Calculated properties

PBE run on InGaAlAs3(11-20) surface (space group P3m1), d_slab = 6.2 Å finished: electron affinity = 4.7 eV